Simulation summary

Task: estimate the r²SCAN on HSE06 geometries result for the O-H pair (O_P–H_i) in InP (charge +1, spin 1/2, about C3v symmetry, nucleus: In with 1 O at 2.39 Å, 3 P at 2.52 to 2.55 Å and 1 H at 2.70 Å, 2.7 Å from the atom with the most spin, mean of 3 alike) (remark: this charge is never the stable one; the isotropic part lacks core polarization; in a test radical the isotropic part was over 25% off the all-electron value).
Answer: A_iso(¹¹⁵In) 41.0 MHz and b(¹¹⁵In) (A∥ = a + 2b) 10.0 MHz

Q: What does hybrid DFT (HSE06) give for the N-N pair (N_O–N_O) in bixbyite In2O3 (charge +2, spin 1, about C2 symmetry, nucleus: In with 5 O at 2.13 to 2.17 Å and 1 N at 2.43 Å, 2.43 Å from the atom with the most spin, mean of 2 alike) (remark: the isotropic part lacks core polarization)?
A: The A_iso(¹¹⁵In) is 113 MHz and the b(¹¹⁵In) (A∥ = a + 2b) is 9.74 MHz.